DFT results

The S<sub>O</sub>–Sn<sub>Hf</sub> complex in monoclinic HfO<sub>2</sub> [P2<sub>1</sub>/c] (charge +2, on the O site with 3 Hf at 2.04 to 2.14 Å, atom: Hf with 6 O at 2.02 to 2.27 Å and 1 S at 2.48 Å, 2.3 Å from the defect) was studied in PBEsol ΔSCF on r2SCAN geometries (remark: such values missed their lab check, which had only other elements; the frozen core may make Hf's shifts 10 to 20% too large), where its ΔE<sub>B</sub>(Hf 4f) relative to the perfect crystal equals 0.35 eV.
Within PBEsol ΔSCF on r2SCAN geometries, the Hf<sub>Ge</sub>–P<sub>Ge</sub> complex in alpha-quartz GeO<sub>2</sub> [P3<sub>1</sub>21] (charge +1, atom: Hf with 4 O at 1.92 to 2.01 Å, part of the defect) (remark: such values missed their lab check, which had only other elements; the frozen core may make Hf's shifts 10 to 20% too large) is found to have a Hf 4f core-level shift with respect to Hf_Ge in the 0 charge state of 0.98 eV.
Within r2SCAN ΔSCF on HSE06 geometries, a Hf atom (bonded to 5 O at 1.90 to 2.12 Å; 2.2 Å from the defect's centre; 1.6 Å into the amorphous HfO2 from the interface) at an O vacancy (charge +2; 0.5 Å into the amorphous In3GaZn2O8 from the interface) in a stack of amorphous HfO2 on amorphous In3GaZn2O8 (remark: atoms' shifts narrowly missed their lab check; one small model of the interface; includes a wider rearrangement of the stack; the frozen core made Hf's shifts 21% too large in test molecules) is found to have a ΔE<sub>B</sub>(Hf 4f) relative to the same atom in the defect-free system of 0.54 eV.
A Pt<sub>Hf</sub> center in ZrHfO<sub>4</sub> [Pc] (polar orthorhombic phase, Hf and Zr in alternate (001) planes, charge -4, atom: Hf with 7 O at 2.10 to 2.38 Å and 1 Pt at 2.61 Å, 2.6 Å from the defect) was studied in r2SCAN ΔSCF (remark: such values missed their lab check, which had only other elements; the frozen core may make Hf's shifts 10 to 20% too large), where its ΔE<sub>B</sub>(Hf 4f) relative to the perfect crystal equals -0.87 eV, its initial-state contribution to the Hf 4f core-level shift relative to the perfect crystal equals -0.64 eV and its final-state contribution to the Hf 4f core-level shift relative to the perfect crystal equals -0.23 eV.
The Ga<sub>Al</sub>–Hf<sub>Al</sub> complex in 2H-AlN (charge -1, atom: Hf with 4 N at 2.02 to 2.19 Å, part of the defect) was studied in r2SCAN ΔSCF (remark: such values missed their lab check, which had only other elements; the frozen core may make Hf's shifts 10 to 20% too large), where its Hf 4f core-level shift with respect to Hf_Al in the +1 charge state equals -1.83 eV, its initial-state term of ΔE<sub>B</sub>(Hf 4f) (reference: Hf on the Al site, defect charge +1) equals -1.53 eV and its final-state screening term in ΔE<sub>B</sub>(Hf 4f) relative to Hf_Al(q = +1) equals -0.30 eV.
Within PBEsol ΔSCF on HSE06+D3(BJ) geometries, a Hf atom (bonded to 1 H at 1.89 Å and 5 O at 2.04 to 2.12 Å; bonded to the added H; 5.4 Å into the amorphous HfO2 from the interface) at interstitial H (charge -1; 6.6 Å into the amorphous HfO2 from the interface) in a stack of a-HfO<sub>2</sub>/1L-WSe<sub>2</sub> heterostructure (remark: atoms' shifts narrowly missed their lab check; one small model of the interface; includes a wider rearrangement of the stack; the frozen core made Hf's shifts 21% too large in test molecules) is found to have a Hf 4f XPS peak shift toward higher binding energy from the average position inside the amorphous HfO<sub>2</sub> before the defect is introduced of -0.32 eV, an initial-state Hf 4f CLS vs. the mean line of the defect-free a-HfO<sub>2</sub> interior of -0.24 eV and a Hf 4f CLS, screening part (ref. mean line inside defect-free a-HfO<sub>2</sub>) of -0.08 eV.
A Hf atom (bonded to 5 O at 1.94 to 2.16 Å; 2.3 Å from the defect's centre; 1.1 Å into the orthorhombic Hf0.5Zr0.5O2 from the interface) at an O vacancy (charge 0; 0.6 Å into the amorphous SiO2 from the interface) in a stack of orthorhombic Hf0.5Zr0.5O2(100) on amorphous SiO2 was studied in r2SCAN ΔSCF on HSE06 geometries (remark: atoms' shifts narrowly missed their lab check; one small model of the interface; the alloy is an ordered stand-in; includes a wider rearrangement of the stack; the frozen core made Hf's shifts 21% too large in test molecules), where its ΔE<sub>B</sub>(Hf 4f) relative to the same atom in the defect-free system equals -0.48 eV.
Within HSE06 ΔSCF, a Hf atom (bonded to 6 O at 2.06 to 2.33 Å and 1 Si at 2.86 Å; 2.0 Å from the defect's centre; 0.9 Å into the monoclinic HfO2 from the interface) at an O vacancy (charge -1; spin moment 1 μB; 0.6 Å into the amorphous SiO2 from the interface) in a stack of interface model of monoclinic HfO<sub>2</sub>(001) on a-SiO<sub>2</sub> (remark: atoms' shifts narrowly missed their lab check; one small model of the interface; the mean of any spin-split line; the frozen core made Hf's shifts 21% too large in test molecules) is found to have a Hf 4f core-level shift (CLS) referenced to the mean binding energy within the m-HfO<sub>2</sub> in the absence of the defect of -1.38 eV.
Within HSE06 ΔSCF, a Hf atom (bonded to 7 O at 2.07 to 2.30 Å; 4.0 Å into the amorphous HfO2 from the SiO2/HfO2 interface nearest the channel's upper face) in a stack of HfO<sub>2</sub>/SiO<sub>2</sub> on (001) Si<sub>0.75</sub>Ge<sub>0.25</sub> coherently strained to silicon (remark: atoms' shifts narrowly missed their lab check; one small model of the interface; the alloy is an ordered stand-in; a final state kept from drawing electrons into an empty level; the frozen core made Hf's shifts 21% too large in test molecules) is found to have a ΔBE(Hf 4f) vs. the amorphous HfO<sub>2</sub> interior mean of 0.06 eV.
Within r2SCAN ΔSCF, a Hf atom (bonded to 5 O at 1.98 to 2.24 Å and 2 Pt at 3.03 to 3.06 Å; 3.6 Å from the defect's centre; 3.0 Å into the monoclinic HfO2(010) from the electrode's outer plane) at C on O's site (1.3 Å outside the electrode's outer plane) in a stack of monoclinic HfO2(010) between Pt(111) electrodes (remark: atoms' shifts narrowly missed their lab check; one small model of the interface; atoms move off their sites; the shift's zero is unsure by a few tenths of an eV; the frozen core made Hf's shifts 21% too large in test molecules) is found to have a hafnium 4f core-electron binding energy relative to its average between 3 and 5.5 Å from the metal in defect-free monoclinic HfO<sub>2</sub>(010) of -0.15 eV.
Within PBEsol ΔSCF on r2SCAN geometries, the Hf<sub>La</sub>–H<sub>i</sub> complex in hexagonal La<sub>2</sub>O<sub>3</sub> [P-3m1] (charge +2, on the O site with 4 La at 2.37 to 2.45 Å, atom: Hf with 5 O at 2.01 to 2.12 Å and 1 H at 2.51 Å, part of the defect) (remark: such values missed their lab check, which had only other elements; the frozen core may make Hf's shifts 10 to 20% too large) is found to have a Hf 4f core-level shift with respect to Hf_La in the +1 charge state of 0.01 eV.
A Hf atom (bonded to 6 O at 2.07 to 2.32 Å; 2.1 Å from the defect's centre; 1.1 Å into the orthorhombic Hf0.5Zr0.5O2 from the interface) at an O vacancy (charge 0; at the interface) in a stack of orthorhombic-phase (100) Hf<sub>0.5</sub>Zr<sub>0.5</sub>O<sub>2</sub> on top of a-Al<sub>2</sub>O<sub>3</sub> was studied in PBEsol ΔSCF on HSE06 geometries (remark: atoms' shifts narrowly missed their lab check; one small model of the interface; the alloy is an ordered stand-in; the frozen core made Hf's shifts 21% too large in test molecules), where its ΔE<sub>B</sub>(Hf 4f) relative to the mean defect-free o-Hf<sub>0.5</sub>Zr<sub>0.5</sub>O<sub>2</sub> line equals -0.53 eV, its initial-state term of the Hf 4f binding-energy shift relative to the average line in the orthorhombic Hf<sub>0.5</sub>Zr<sub>0.5</sub>O<sub>2</sub> without the defect equals -0.10 eV and its final-state (screening) component of the Hf 4f binding-energy shift with respect to the mean peak position inside the orthorhombic Hf<sub>0.5</sub>Zr<sub>0.5</sub>O<sub>2</sub> without the defect equals -0.43 eV.
A Hf atom (bonded to 6 O at 1.96 to 2.15 Å; 5.2 Å from the defect's centre; 1.3 Å into the amorphous HfO2 from the SiO2/HfO2 interface nearest the channel's lower face) at interstitial H (charge +1; 0.2 Å into the amorphous SiO2 from the SiO2/HfO2 interface nearest the channel's lower face) in a stack of HfO<sub>2</sub>/SiO<sub>2</sub> gate stack on Si(110) was studied in PBEsol ΔSCF on HSE06 geometries (remark: atoms' shifts narrowly missed their lab check; one small model of the interface; without the defect, a final state kept from drawing electrons into an empty level; a final state kept from drawing electrons into an empty level; the frozen core made Hf's shifts 21% too large in test molecules), where its ΔE<sub>B</sub>(Hf 4f) relative to the same atom in the defect-free system equals 0.00 eV, its Hf 4f chemical shift due to initial-state effects, relative to the same atom in the defect-free system equals 0.00 eV and its final-state contribution to the Hf 4f core-level shift relative to the same atom without the defect equals 0.00 eV.
Within HSE06 ΔSCF, a Hf atom (bonded to 6 O at 2.02 to 2.26 Å; 3.1 Å from the defect's centre; 3.6 Å into the amorphous HfO2 from the interface) at an O vacancy with added S (charge +6; 2.2 Å into the amorphous HfO2 from the interface) in a stack of amorphous HfO<sub>2</sub>/amorphous In<sub>2</sub>O<sub>3</sub> heterostructure (remark: atoms' shifts narrowly missed their lab check; one small model of the interface; includes a wider rearrangement of the stack; the frozen core made Hf's shifts 21% too large in test molecules) is found to have a ΔE<sub>B</sub>(Hf 4f) relative to the same atom in the defect-free system of 1.17 eV.
A Hf atom (bonded to 6 O at 1.92 to 2.23 Å; 3.0 Å from the defect's centre; 5.9 Å into the amorphous HfO2 from the other interface) at interstitial H (charge +1; 4.7 Å into the amorphous HfO2 from the interface) in a stack of amorphous HfO<sub>2</sub>/amorphous Al<sub>2</sub>O<sub>3</sub> heterostructure was studied in r2SCAN ΔSCF on HSE06 geometries (remark: atoms' shifts narrowly missed their lab check; one small model of the interface; the frozen core made Hf's shifts 21% too large in test molecules), where its ΔE<sub>B</sub>(Hf 4f) relative to the same atom in the defect-free system equals 0.15 eV.